First-principles data

[DFT (PBEsol)] Ag2Cs2SiGeO6 (C2, #5): average Cs-site bond length (first coordination sphere) = 2.987 Å